When a Ga atom (with a share of the trapped electrons; neighbours O at 1.86, 1.90 and 1.99 Å; nearest metal Ga at 2.41 Å; 3.02 Å from the defect) at interstitial H (charge -1; as a hydroxyl; nearest metals Ga at 2.6 Å, Ga at 2.7 Å, Ga at 2.8 Å, Ga at 2.9 Å and Ga at 3.0 Å) in indium gallium oxide (amorphous, 1 In per 5 Ga) is calculated with HSE06 on r2SCAN geometries (remark: such values missed their lab check; a learned potential made the glass; metals trap two of the electrons, and in HSE06 such forms are almost never as stable as charge +1; includes a lasting rearrangement of the glass), the quadrupole coupling C_Q of ⁷¹Ga is -27.0 MHz and the field-gradient asymmetry η is 0.79. When a Ga atom (neighbours O at 1.83, 1.85 and 1.86 Å; H at 1.59 Å; nearest metal Ga at 2.87 Å; 1.59 Å from the defect) at an O vacancy holding two H (charge +2; as one H on metal and a hydroxyl; the missing O was bonded to 2 Ga and 1 Zn; nearest metals Ga at 1.7 Å, Zn at 2.0 Å, Ga at 2.5 Å, Zn at 2.9 Å and Ga at 3.1 Å) in gallium zinc oxide (amorphous, 2 Ga per 1 Zn) is calculated with HSE06 on r2SCAN geometries (remark: such values missed their lab check; a learned potential made the glass; includes a lasting rearrangement of the glass; the sign means little, as η is near 1), the quadrupole coupling C_Q of ⁷¹Ga is 10.1 MHz and the field-gradient asymmetry η is 0.89. When a Ga atom (bonded to 4 O; 2.59 Å from the defect) at an O vacancy (charge 0; the missing O was bonded to 3 Ga; nearest metals Ga at 1.4 Å, Ga at 1.6 Å, Ga at 2.6 Å, Ga at 3.3 Å and Ga at 3.3 Å) in amorphous Ga-Zn oxide (Ga:Zn = 5:1) is calculated with HSE06 on r2SCAN geometries (remark: such values missed their lab check; a learned potential made the glass; includes a lasting rearrangement of the glass), the quadrupole coupling C_Q of ⁷¹Ga is 20.5 MHz. When a Ga atom (bonded to 4 O; 3.41 Å from the defect) at interstitial H (charge +1; as a hydroxyl; nearest metals Ga at 2.4 Å, Ga at 2.6 Å, In at 2.7 Å, Ga at 2.8 Å and Ga at 3.0 Å) in a-In–Ga–Zn–O with cation ratio In:Ga:Zn = 2:3:1 is calculated with LAK on r2SCAN geometries (remark: such values missed their lab check; a learned potential made the glass), the quadrupole coupling C_Q of ⁷¹Ga is -19.7 MHz. When a Ga atom (bonded to 4 O; 2.41 Å from the defect) at an O vacancy (charge +2; the missing O was bonded to 1 In and 2 Ga; nearest metals Ga at 2.4 Å, In at 2.5 Å, Ga at 2.5 Å, In at 3.1 Å and Ga at 3.6 Å) in indium gallium oxide (amorphous, 1 In per 2 Ga) is calculated with HSE06 on r2SCAN geometries (remark: such values missed their lab check; a learned potential made the glass; includes a lasting rearrangement of the glass), the quadrupole coupling C_Q of ⁷¹Ga is 25.1 MHz. We ran r2SCAN with semicore states on a Ga atom (bonded to 5 O at 1.83 to 2.08 Å) in a-In–Ga–Zn–O with cation ratio In:Ga:Zn = 3:2:1 (quenched, defect-free, sample ID 5) (remark: such values missed their lab check; a learned potential made the glass) and found that its quadrupole coupling C_Q of ⁷¹Ga is -30.6 MHz. When a Ga atom (bonded to 4 O; 2.61 Å from the defect) at interstitial H (charge -1; as H on metal; nearest metals Ga at 1.5 Å, Ga at 2.6 Å, Ga at 2.6 Å, In at 2.9 Å and Zn at 3.2 Å) in a-In–Ga–Zn–O with cation ratio In:Ga:Zn = 1:4:1 is calculated with LAK on r2SCAN geometries (remark: such values missed their lab check; a learned potential made the glass; usually not the lowest form at this charge; includes a lasting rearrangement of the glass), the quadrupole coupling C_Q of ⁷¹Ga is 14.6 MHz.